{"compound": "ZnO", "space_group": "P63mc", "system": "I2 stacking fault on (0001), under 2% tensile biaxial strain in the plane, repeated every 51 Å", "method": "TASK on r2SCAN geometries", "remark": "not checked against measurements", "calculated narrowing of the energy gap E_g [eV]": 0.148, "valence band edge shift with respect to the perfect crystal [eV]": 0.085, "ΔE_c relative to the perfect crystal (positive = higher in energy) [eV]": -0.063}
{"compound": "clean ruthenium (0001) surface", "system": "HfCl4 adsorbed on a full inhibitor layer of pentanenitrile (bound by BuCN → C5H8N* + ½ H2; 2.5 per nm²), 1.57 nm² of surface per supercell", "method": "optB88-vdW//r2SCAN+rVV10", "remark": "not checked against measurements; the inhibitors move aside, over an unknown barrier", "molecular adsorption energy (negative if bound) [eV]": -2.16}
{"compound": "Cd substituting for Al at the Σ5 (210)[001] symmetric tilt grain boundary in fcc Al", "system": "one Cd atom per 0.18 nm² of boundary, pulled along its normal at 0 K with the lateral lattice held, 32-site bicrystal 4.0 Å across at its narrowest with boundaries 15 Å apart, strain counted from the clean bicrystal's length, tension positive", "method": "r2SCAN meta-GGA", "remark": "not fully relaxed", "normal stress under 15% tensile strain [GPa]": 5.1}
{"compound": "Ga dangling bond (backed by two As and one O) with added H near the interface of Al2O3 on cation-terminated In0.5Ga0.5As(001)", "system": "within In0.5Ga0.5As at 0.3 Å from interface 2, formed by Al2O3 and the lower In0.5Ga0.5As(001) surface ending in a cation plane", "method": "HSE06 hybrid DFT", "remark": "one site in one model", "integrated spin density in charge state 0 [Bohr magnetons]": 0.00}
{"compound": "CH2NH(ads) → CH2(ads) + NH(ads) on Mo3Si(110) with Si termination", "method": "optB88-vdW//rev-vdW-DF2", "remark": "the same calculation in rev-vdW-DF2 missed its lab check", "activation barrier relative to the adsorbed reactant [eV]": 1.37, "E_a,app (from the gas-phase reactant) [eV]": -0.29}
{"compound": "gaseous Ir(acac)(CO)2⁻", "system": "doublet, anion of: (acetylacetonato)dicarbonyliridium", "method": "ωB97X-D3(BJ)", "charge on the Ir atom from Hirshfeld population analysis (HPA) [e]": 0.12, "Hirshfeld charge on the acac ligand [e]": -0.87, "q_Hirshfeld per CO ligand [e]": -0.12, "Hirshfeld atomic spin population of iridium": 0.01, "Hirshfeld spin population on the acetylacetonato ligand": 0.97, "Hirshfeld spin density on each carbonyl ligand": 0.01}
{"compound": "bilayer heterojunction with a WS2 top layer and a polar CuInP2Se6 bottom layer", "system": "2×2 stacked on 1×1, lattice mismatch accommodated by straining the polar layer, when its dipole moment, initially directed away from WS2, is reversed", "method": "HSE06-D3(BJ) on r2SCAN+rVV10 geometries", "remark": "not checked against measurements", "change in electrostatic potential difference (top vacuum minus bottom vacuum) [V]": 0.751}
{"compound": "an adlayer of OH on Al/Sc-terminated Al3Sc(111)", "system": "1.16 nm² cell", "method": "optB88-vdW//rev-vdW-DF2", "remark": "not checked against measurements; the surface itself rearranges", "mean formation energy per adsorbate at 14.6 per nm², against H2O(g) and H2(g) [eV]": -1.44}
{"compound": "pyrrole adsorbed on Si0.5Ge0.5(100)-(2×1), with one H on each dimer atom", "system": "coverage 0.82 per nm², intact", "method": "ωB97M-V//r2SCAN+rVV10", "remark": "not checked against measurements; one random arrangement of the alloy", "E_ads (negative for stable adsorption) [eV]": -0.37}
{"compound": "amorphous In-Ga-Zn oxide (In:Ga:Zn = 5:1:6)", "system": "O atom (bonded to 2 In and 1 Zn; to 2 In and 2 Zn without the defect; 3.71 Å from the defect) at interstitial H (charge +1; as a hydroxyl; nearest metals Zn at 2.5 Å, Zn at 2.6 Å, In at 2.6 Å, In at 2.6 Å and In at 2.8 Å)", "method": "HSE06 on r2SCAN geometries", "remark": "such values missed their lab check; a learned potential made the glass", "¹⁷O quadrupolar coupling constant C_Q [MHz]": 5.08}
{"compound": "gas-phase dissociative ionization e⁻ + Ga(OMe) → Ga⁺ + OCH3 + 2 e⁻", "method": "B2GP-PLYP-D3(BJ)//ωB97X-D3(BJ)", "remark": "not checked against measurements", "E_th (thermochemical, 0 K) [eV]": 10.10}
{"compound": "clean cobalt (0001) surface", "system": "reaction MoOCl4 → MoCl4* + O*, supercell area 0.84 nm², p_gas = 10 Pa", "method": "transition-state theory on r2SCAN+rVV10", "remark": "this method missed its lab check on sticking probabilities; other bonds change too; the adsorbed molecule has a nearly broken bond; the path was followed in a higher electronic state; with estimated vibrations", "log10 of the attempt frequency for reaction from the adsorbed state in s⁻¹ at 250 °C": 12.5, "log10 of the forward rate constant from the adsorbed state (s⁻¹) at 250 °C": 3.7}
{"compound": "a Si vacancy near the interface of Si3N4 on Si(001)", "system": "3.8 Å into the Si from interface 2, at a site bonded to 4 Si", "method": "TASK", "remark": "one site in one model; includes a wider rearrangement of the stack; the same calculation in HSE06 missed its lab check", "thermodynamic charge-state transition energy (0/-1) from the top of the silicon valence band [eV]": 0.49}
{"compound": "Pt2Al3", "space_group": "P-3m1", "system": "Pt on Al's site, the 2d Al site", "method": "r2SCAN + dilute-defect thermodynamics", "remark": "not checked against measurements", "low-temperature effective formation energy at exact stoichiometry [eV]": 2.73}
{"compound": "amorphous HfO2 with 6.7 OH per nm²", "system": "reaction [C4H9S]* + HfCp2Cl2 → Cl* + [C4H9S]Hf(C5H5)2Cl (HfCp2Cl2 = dichlorobis(cyclopentadienyl)hafnium) at a full inhibitor layer of butanethiol (bound by BuSH + OH* → C4H9S* + H2O; 3.3 per nm²), less one molecule per cell,, 1.19 nm² cell", "method": "rev-vdW-DF2//r2SCAN+rVV10", "remark": "not checked against measurements; from a constrained structure, not a true saddle; one patch of a glass that a learned potential made; the constraint may raise the top; the products lie above the transition state", "E_TS − E(separated reactants) [eV]": 0.30}
{"compound": "ferroelectric Pca2_1 Hf0.5Zr0.5O2(001) film sandwiched between Mo(110) electrodes under short-circuit conditions", "system": "thickness 8 cation layers, ordered alloy, bcc-Mo strained to the film's in-plane lattice, single domain, abrupt interfaces, cubic fluorite as the polarization reference, top interface enriched by 1/2 O per outermost cation, polarization pointing up", "method": "PBEsol on r2SCAN+rVV10 geometries", "remark": "not checked against measurements", "normal component of the electric field within the film (negative if directed against the polarisation) [MV/cm]": -0.4}
{"compound": "ring-opening of surface-bound cyclo[C(C)CCHCHCH] into CCHCHCHCC* on the aluminum/nickel-terminated (110) facet of NiAl", "method": "rev-vdW-DF2", "remark": "this method missed its lab check", "activation barrier relative to the adsorbed reactant [eV]": 0.64}
{"compound": "clean Si(001)-2×1, strained by +3.0% in its plane", "system": "reaction SiH2Cl2(g) → SiH2Cl* + Cl* (dissociative adsorption; the two halves go to facing atoms of two dimer rows) at whichever two nearby dimer atoms give the lowest path (bare Si and bare Si), 2.51 nm² cell", "method": "HSE06-D3(BJ)//r2SCAN+rVV10", "remark": "not checked against measurements; a bare dimer is flat rather than buckled in some state; on this stretched face a flat dimer may be lower", "energy change from the separated reactants to the product, at the best site located [eV]": -2.55}
{"compound": "otherwise hydrogen-covered germanium (110) surface", "system": "reaction H2O(g) → OH* + H* (dissociative adsorption) at two bonded surface atoms (bare Ge and bare Ge), slab model with a 1.36 nm² lateral cell", "method": "transition-state theory on r2SCAN+rVV10", "remark": "this method missed its lab check on barriers", "log10(rate/s⁻¹) per free site from the gas at 1 Torr, 300 °C": -0.5, "log10(rate/s⁻¹) per free site from the gas at 1 Torr, 400 °C": -0.1, "log10(rate/s⁻¹) per free site from the gas at 1 Torr, 500 °C": 0.2, "log10 of the surface reaction rate constant in s⁻¹, starting from the adsorbed state, at 300 °C": 4.5, "log10 of the surface reaction rate constant in s⁻¹, starting from the adsorbed state, at 400 °C": 5.6, "log10 of the surface reaction rate constant in s⁻¹, starting from the adsorbed state, at 500 °C": 6.5}
{"compound": "isolated Mo adatom on Mo(110) biaxially compressed by 1.5%", "method": "transition-state theory on RPBE with r2SCAN+rVV10's prefactor", "remark": "not checked against measurements", "per-path rate constant for hopping in the lowest-barrier direction at 25 °C [s⁻¹]": 750, "per-path rate constant for hopping in the lowest-barrier direction at 100 °C [s⁻¹]": 59000, "per-path rate constant for hopping in the lowest-barrier direction at 250 °C [s⁻¹]": 8.5e+06, "per-path rate constant for hopping in the lowest-barrier direction at 400 °C [s⁻¹]": 1.3e+08}
{"compound": "the reaction H2O* → OH* + H* on Rh(111) precovered with 7.9 O per nm²", "system": "1.01 nm² cell", "method": "rev-vdW-DF2", "remark": "this method missed its lab check on clean surfaces' barriers; the layer rearranges into a higher form than its reference, and a lower one may exist; the barrier may be too high, as the path starts above the reactants' lowest state; the search may have missed a lower arrangement of the layer", "activation barrier relative to the adsorbed reactant [eV]": 2.04, "activation energy of the reverse reaction from the separately adsorbed products [eV]": 1.03}
{"compound": "wurtzite aluminum nitride", "space_group": "P63mc, no. 186", "system": "Ge(Al) defect, net magnetization 1 μB (q = 0), 0 μB (q = -1)", "method": "DD-r2SCAN", "remark": "one charge is never the lowest (negative U); such values missed their lab check", "vertical photoionization energy for electron emission from charge state -1 [eV]": 3.22, "classical (Franck-Condon) emission energy for radiative hole capture at charge -1 [eV]": 3.43}
{"compound": "B2 ScAl", "space_group": "Pm-3m, no. 221", "method": "DFT (PBEsol)", "remark": "not checked against measurements", "EPC constant λ": 0.167, "electron–phonon transport coupling parameter": 0.187, "logarithmically averaged phonon energy ħω_log [meV]": 18.4}
{"compound": "silicon carbodiimide nitride (Si2CN4)", "space_group": "Aea2, no. 41", "system": "F(i) defect", "method": "DD-RSH-CAM", "remark": "a lower state may be missing; the guest may have taken a host atom's site; this method missed its lab check on levels", "E_ZPL (electron capture, initial charge 0) [eV]": 4.70, "relaxation energy E_rel (electron capture, initial charge 0) [eV]": 1.21, "E_em (radiative e⁻ capture, initial charge 0) [eV]": 3.49, "luminescence band width at 300 K for capture of an electron by the defect with charge 0 [eV]": 0.83}